DFT results

crystal  case  functional  remark  result
Ru(0001), with a quarter layer of O in hcp hollows (2×2)  C atom (in C6H18N3Sn; bonded to 3 H and N; C-N 1.47 Å; one of 5 alike) of reacted Sn(NMe2)4 (split into C6H18N3Sn (on Ru) and C2H6N (on Ru)), coverage 0.99 per nm²  r²SCAN ΔSCF on r²SCAN+rVV10 geometries  its lab check passed, but had no case like this; other products may be lower  Fermi-referenced C 1s XPS binding energy calibrated to a single measured peak 284.89 eV
α-cristobalite SiO2(101) with 4.9 single silanols per nm²  C atom (in a molecule with no bond to the surface; bonded to 3 C and Hf; one of 2 alike) of intact adsorbed Hf(MeCp)2Me(OMe), coverage 0.61 per nm²  PBEsol ΔSCF on r²SCAN+rVV10 geometries  its lab check passed, but had no case like this  C 1s core-electron binding energy (CEBE) from the adsorbate-free substrate's vacuum level on a scale anchored to one measured line 290.22 eV